DFT results

Q: What does r2SCAN with HSE06 band edges give for a Cl dopant on an O site in Bi2(SO4)(TeO3)2 (C2/c) (Wyckoff position 8f (0.2, 0.27, 0.62)) (remark: further charges may be stable)?
A: The emission FWHM at 300 K for hole capture in charge state 0 is 0.68 eV.

Q: What does r2SCAN give for a (1 0 0)-oriented YPd3S4 surface (Pm-3n) (outermost layer a half layer of YPd2, subsurface PdS4)?
A: The surface energy σ is 0.9 J m⁻².

Q: What does HSE06 give for an In–Sb defect pair (In_Sn–Sb_Sn) in rutile tin(IV) oxide (P42/mnm)?
A: The pair binding energy for (In_Sn–Sb_Sn)^+1 from In_Sn^0 + Sb_Sn^+1 (energy released on pairing) is 0.26 eV and the pair binding energy for (In_Sn–Sb_Sn)^0 from In_Sn^-1 + Sb_Sn^+1 (energy released on pairing) is 0.53 eV.

Task: estimate the r2SCAN result for a (1 0 3)-oriented PuRh2Si2 surface (I4/mmm) (outermost layer Rh, subsurface Si).
Answer: half the trace of the surface stress tensor (tensile positive) -0.1 N/m